the second transition state in the aqueous cleavage of the Ge-N bond of Ge(OH)3-NHGe(OH)3 (a cluster model of the oxidised surface of a nitride of Ge) by H3PO4 (3 further explicit waters, etchant at 1 mol/L, associative path; at this point: Ge-N breaks) was studied in B3LYP-D4/C-PCM, where its Ge–N_LG distance (LG: leaving group) equals 2.835 Å and its imaginary frequency (absolute value) equals 61 cm⁻¹.
Within one-shot HSE06 on r²SCAN+rVV10 orbitals and geometries, a free-standing (100) slab of nonpolar orthorhombic (Pbcn) HfO2 with 6 cation layers (indexing cell: 4.9 × 5.7 × 5.2 Å, in-plane lattice: relaxed, reference area: as cut, surfaces: bare) (remark: this method missed its lab check; the k-mesh can miss a band edge) is found to have an ionization energy (IE) from the bulk VBM to the mean vacuum level of the two faces of 9.07 eV.
Within r²SCAN molecular dynamics, a recoiling Al atom in Al2O3 (corundum structure, bonded to 6 O, 190-atom cell at 0 K, kicked about 3° off [0001], 46° from pointing at a bonded neighbour, on a line that passes 0.1 Å from the Al atom 2.6 Å ahead, one trajectory after a recoil of 27.1 eV) is found to have a PKA displacement magnitude Δr(t = 3.23 fs) of 0.44 Å, a PKA displacement magnitude Δr(t = 4.86 fs) of 0.65 Å, a PKA displacement magnitude Δr(t = 7.41 fs) of 0.94 Å, a PKA displacement magnitude Δr(t = 11.43 fs) of 1.25 Å, a PKA displacement magnitude Δr(t = 16.98 fs) of 1.35 Å and a PKA displacement magnitude Δr(t = 23.99 fs) of 1.23 Å.
the third intermediate in the aqueous cleavage of the Sn-O bond of Sn(CH3)(OH)2-OSn(OH)2CH3 (a cluster model of a tin-oxo resist) by HF2⁻ (3 further explicit waters, etchant at 1 mol/L, a path on which the metal first binds the new group; at this point: with the bond whole and a new group other than water on the metal) was studied in B3LYP-D4/C-PCM, where its Sn–O_LG distance (LG: leaving group) equals 2.035 Å.
An O atom (bonded to 2 In and 2 Ga at 1.90 to 2.37 Å) in indium gallium oxide (amorphous, 1 In per 1 Ga) (melt-quench model no. 4, without defects) was studied in DFT-r2SCAN (remark: such values missed their lab check; a learned potential made the glass), where its C_Q (e²qQ/h) of ¹⁷O equals 2.62 MHz and its EFG asymmetry parameter η equals 0.58.
Ni on Ti's site in anatase TiO2 (space group I41/amd) (in its lowest form at each charge) was studied in DFT-HSE06 (remark: not checked against measurements), where its relaxation volume in charge state -2 with the Fermi level at the valence band maximum equals 2.9 Å3 and its relaxation volume ΔV_rel of the -2 charge state, Fermi energy at the conduction band edge equals 3.4 Å3.
The reaction [C2H3O2]* + Hf(NMe2)4 → NMe2* + [C2H3O2]Hf(NMe2)3* (Hf(NMe2)4 = tetrakis(dimethylamido)hafnium) at a full inhibitor layer of acetic acid (bound by AcOH → C2H3O2* + ½ H2; 5.6 per nm²), less one molecule per cell, on clean (100)-oriented TiN surface (lateral cell area: 1.78 nm²) was studied in r²SCAN+rVV10 (remark: not checked against measurements), where its TS energy relative to separated reactants equals -0.30 eV and its reaction energy with the products still adsorbed, referenced to the separated reactants equals -0.51 eV.
cubic zinc-blende GaN with 4.17% of the cations substituted by Ca and 4.17% by Zr (fully relaxed, single Ga44Ca2Zr2N48 SQS) was studied in r²SCAN+rVV10, where its cell volume normalized per cation site equals 23.40 Å3.